## GaInAsSb [P3m1]
PBEsol results
lattice parameter a: 4.293 Å
c-axis length: 7.134 Å
mass per unit volume: 5.559 g/cm^3
average nearest-neighbor distance ⟨d_NN⟩: 2.608 Å
separation of the closest pair of atoms: 2.577 Å

## Ba3HfTi2O9 [Pmm2], V substituting for Ti, 1 in 4
PBE results
lattice parameter a: 4.095 Å
lattice constant b: 12.14 Å
c-axis length: 4.193 Å
avg. dopant–NN distance (5 neighbors): 1.965 Å
ΔV_atom/V_atom: -0.314 %

## GeSiC2 [R3m], neutral Cu interstitial, 28-atom cell
PBEsol results
calculated E_LUMO − E_HOMO: 0.000 eV

## 3C-SiC [F-43m], (110) surface, 7.7 Å film, hydrogen-capped
WC results
E_vac − E_VBM: 5.08 eV

## Zn₂CdS₃ [I-4m2], (100) surface plane, thickness t = 3.9 Å
HSE06@PBE results
electron affinity: 3.34 eV

## SnGa₄Ba [P3m1], (11-20) surface plane, thickness t = 9.5 Å
PBEsol results
average nearest-neighbor distance ⟨d_NN⟩: 2.816 Å
slab thickness d between the centres of the outermost atoms: 7.595 Å
separation of the closest pair of atoms: 2.617 Å

## Na₂K₃Cl₅ [Immm]
PBEsol results
volume per atom: 27.0 Å3/atom

## WS2 [P63/mmc]
rSCAN results
calculated lowest direct bandgap: 1.941 eV
experiment: smallest direct gap = 2.0 eV (300 K, A exciton transition energy, exciton binding not added)

## Hg₂SSe [Cm], (010) surface plane, thickness t = 4.3 Å
PBEsol results
E_vac − E_VBM: 5.53 eV

## SnMg₂GeO₆ [R3], point defect Sb(Sn), 1 of 4 replaced
PBEsol results
calculated largest gap near E_F: 1.615 eV
calculated E_LUMO − E_HOMO: 0.000 eV

## Heusler LiAg2In [Fm-3m], (110) surface, 7.1 Å film
PET-OMat-S (machine-learned potential) results
remark: doubtful: the cell's symmetry or starting geometry may have kept it from a lower structure
surface energy per unit area: 0.67 J/m²

## Ca₃GeN [Pm-3m]
r2SCAN results
bulk modulus B_0: 61 GPa

## TiO2-II [Pbcn], (100) surface, 9.1 Å film
Buckingham (force field) results
surface energy per unit area: 2.42 J/m²
experiment: TiO2 (rutile, P42/mnm): mean surface energy = 2.2 J/m² (surface enthalpy)

## WSeTe [P-6m2], ε_biaxial = -0.5%, strain plane (0001)
rev-vdW-DF2 results
lattice parameter a: 3.398 Å
c-axis length: 13.64 Å

## ferroelectric orthorhombic HfO₂, (010) surface plane, thickness t = 10.0 Å
PBE results
remark: doubtful: it includes the strain energy of another functional's geometry
surface energy per unit area: 1.86 J/m²

## wurtzite H₄NF, (10-10) surface plane, thickness t = 3.8 Å
HSEsol results
electron affinity: 0.70 eV

## WTaS₄ [P-6m2], point defect La(Ta), 1 of 4 replaced
optB86b-vdW results
remark: doubtful: it includes the strain energy of another functional's geometry
substitutional energy: 2.11 eV

## SeS₃ [Cmc2₁]
PBE+D3(BJ) results
remark: doubtful: the cell and its end members may not have kept one structure
mixing enthalpy (reference states: Se and S, both in space group Pbam): 21.31 meV atom⁻¹

## SiO2 [Pna21], (010) surface, 14.3 Å film
BKS (force field) results
remark: doubtful
surface energy per unit area: 2.80 J/m²
experiment: SiO2 (amorphous): mean surface energy = 0.26 J/m² (296 K, total surface energy (enthalpy), heat of solution)

## AlN [F-43m], (110) surface plane, thickness t = 7.7 Å
PBEsol results
E_vac − E_VBM: 5.53 eV
experiment: AlN (P63mc): ionisation energy = 9.5 eV (air-exposed epitaxial film, unchanged after sputter and anneal, synchrotron ARUPS)

## InAgHf₄ [C2/m], (100) surface plane, thickness t = 17.5 Å
PBE results
surface energy per unit area: 2.64 J/m²

## NbS [P-6m2], (11-20) surface plane, thickness t = 4.9 Å
r2SCAN results
density of states N(E) averaged over approximately E_F ± 0.2 eV: 0.178 states/eV per atom

## In2AlNAs2 [Imm2], (100) surface, 5.8 Å film
SevenNet-0 (machine-learned potential) results
surface energy per unit area: 0.44 J/m²

## GeSiO₄ [Cmmm], (100) surface plane, thickness t = 15.3 Å
WC results
remark: doubtful: it includes the strain energy of another functional's geometry
surface energy per unit area: 1.36 J/m²